GGA-PBEsol run on cubic NbFe2In (Fm-3m), neutral In_Nb defect, 32-atom supercell, referenced to the pure elements finished: defect formation energy = 1.7 eV
PET-OMat-S (machine-learned potential) run on CaZnIn5 (P4/mmm), Hg substituting for Zn, 1 in 4 finished: substitution energy = 0.2 eV
MS-PBEl run on orthorhombic SnSi3CGe3 (Amm2), In_Si defect (4-fold site), on 1 of 12 sublattice sites (remark: doubtful: it includes the strain energy of another functional's geometry) finished: substitution energy = -1.0 eV
PET-OMat-S (machine-learned potential) run on FeIrGa (P-62m), (10-10) surface, 4.1 Å film finished: surface energy = 1.7 J/m2